r²SCAN predicts that As substituting for Sn in Cu2ZnSnSe4 (I-42m) (1 in 5) has a lattice parameter a of 5.684 angstrom, a c of 11.39 angstrom, a mean dopant-site bond length (CN = 4) of 2.552 angstrom and an atomic volume change ΔΩ/Ω0 of -0.429 %.
r²SCAN gives an O-for-N substitution (O_N) (next to 4 Ga) in ordered In0.6Ga0.4N (I-4m2, #119) (1 in 25) a lattice parameter a of 3.386 angstrom, a c of 24.18 angstrom, a mean dopant-site bond length (CN = 4) of 2.075 angstrom and an atomic volume change ΔΩ/Ω0 of 0.508 %.
r²SCAN gives an Au-for-Zn substitution (Au_Zn) (site 2 of 3) in Ca2Pt3PdZn4 (P-4m2, #115) (1 in 16) a lattice parameter a of 4.151 angstrom, a c of 10.73 angstrom, a mean dopant-site bond length (CN = 4) of 2.693 angstrom and an atomic volume change ΔΩ/Ω0 of 0.423 %.
r2SCAN+D3(BJ) predicts that a Zr-for-Ti substitution (Zr_Ti) in CdI2-type titanium(IV) telluride (1 in 9) has a lattice parameter a of 3.800 angstrom, a c of 6.586 angstrom, a mean dopant-site bond length (CN = 6) of 2.858 angstrom and an atomic volume change ΔΩ/Ω0 of 1.621 %.